First-principles data

Task: estimate the r2SCAN+D3(BJ)-ATM result for the Ag2 As1 Na1 O4 (1 0 0) surface (I-42m) (9.9-Å-thick slab).
Answer: conduction band minimum below the vacuum level 4.8 eV

Q: What does OFR2 give for C_B in CrB-type MnB (with 8.33% carbon)?
A: The N(E) within ~0.4 eV of EF is 0.487 states/eV per atom, the near-EF spin polarization is 7.54 %, the M_tot per cell is 21.17 Bohr magnetons and the maximum site-projected spin moment is 1.914 Bohr magnetons.

Q: What does DFT (r2SCAN) give for the Ge2 Ru2 Sr1 (1 0 0) surface (I4/mmm) (8.6-Å-thick slab)?
A: The N(E) within ~0.2 eV of EF is 0.424 states/eV per atom.

Q: What does DFT (LDA) give for Ca1 Ge1 Ni1 (P4/nmm) (remark: doubtful: it includes the strain energy of another functional's geometry)?
A: The ΔEf is -0.6 eV/atom.

Task: estimate the DFT (LDA) result for In5SnSe6 (Cm) (far pair) (remark: doubtful: the average over energy may be far from the value at the Fermi level itself, and can even change the other way).
Answer: N(E) within ~0.4 eV of EF 0.181 states/eV per atom

Q: What does hybrid DFT (HSE06) give for the Si3 Yb5 (10-11) surface (P6_3/mcm) (4.8-Å-thick slab) (remark: doubtful: it includes the strain energy of another functional's geometry)?
A: The specific surface energy is 0.6 J/m².

Q: What does DFT (LDA) give for Al6 Cu1 Pt3 (P3m1) (remark: doubtful: it includes the strain energy of another functional's geometry)?
A: The ΔEf is -0.8 eV/atom.

Q: What does PET-MAD-S 1.6 (machine-learned potential) give for V_Si⁰ (next to 3 Rh, 1 Si and 5 Y) in Rh1 Si2 Y2 (C2/m) (relative to the pure elements, supercell of 30 atoms)?
A: The E_form is 2.6 eV.

Task: estimate the WC result for the Ge4 Pt2 Rh1 (0 1 0) surface (C2/m) (8.4-Å-thick slab) (remark: doubtful: it includes the strain energy of another functional's geometry).
Answer: specific surface energy 1.5 J/m²

Q: What does DFT (r2SCAN) give for the Co2 Si2 Y1 (1 0 0) surface (I4/mmm) (3.8-Å-thick slab)?
A: The average distance from each atom to its closest neighbor is 2.338 Å, the extent of the slab's atomic coordinates along the surface normal is 2.420 Å and the separation of the closest pair of atoms is 2.253 Å.

Task: estimate the PBEsol+SOC result for Sb_Bi in Bi1 Cu1 Sr1 (P-6m2) (1-in-8 replacement).
Answer: ΔE_sub -0.6 eV

Task: estimate the AM05 result for the Al3 Pt1 (1 0 0) surface (Pnma) (13.7-Å-thick slab).
Answer: work function φ 4.1 eV